Calculated properties

| compound | space group | system | method | result |
|---|---|---|---|---|
| In4N2AsSb | Pmm2 | - | r2SCAN meta-GGA | density of states within about 0.4 eV of the Fermi energy 0.187 states/eV per atom |
| NbMo3S8 | - | neutral Mo vacancy (site 3 of 3) in a sheet, 36-atom cell | rMS-RPBEl | density of states within about 0.4 eV of the Fermi energy 0.383 states/eV per atom |
| orthorhombic Al2Sc | Cmmm | - | r2SCAN meta-GGA | length of lattice vector a 4.464 angstrom; lattice parameter b 7.731 angstrom; cell length c 3.162 angstrom |
| CaLa3Y4C16 | I4mm | - | r2SCAN meta-GGA | theoretical density 4.519 g/cm³; mean nearest-neighbour distance 1.699 angstrom; length of lattice vector a 5.388 angstrom; cell length c 25.43 angstrom; average distance between La and its 10 nearest neighbours 2.745 angstrom; average distance between Ca and its 10 nearest neighbours 2.730 angstrom |
| Mg2In5Bi | Pbam | (100) surface, 13.6 Å film | GGA-PBEsol | density of states within about 0.2 eV of the Fermi energy 0.460 states/eV per atom |
| monoclinic CdCa2I6 | C2/m | sheet, 2 layers | HSE06+D3 | computed bandgap energy 3.73 eV |
| tetragonal Bi2Ni2SrBa3O12 | P-4m2 | - | r2SCAN meta-GGA | formation energy per atom -1.91 eV per atom |
| Ba2MgF6 | P-3m1 | (10-10) surface, 9.9 Å film | HSE12+SOC | computed minimum direct energy gap 7.312 eV |